Simulation summary

We ran LDA on monoclinic ordered Sn0.5Ge0.5O2 [P21/c, No. 14] (+3% biaxial strain in the (001) plane) and found that its calculated bandgap is 0.31 eV.